Simulation summary

Calculations on B substituting for C (site 4 of 6) in Sn3Si5C6Ge2 (P1) (1 in 12) with r2SCAN (remark: doubtful: it includes the strain energy of another functional's geometry) yield a substitution energy of -0.67 eV.
With LDA, we obtain for the Pb(Cu) defect in CuInGe2O6 (R3) (substituted fraction x = 1/4) (remark: doubtful: it includes the strain energy of another functional's geometry) a substitution energy of 0.41 eV.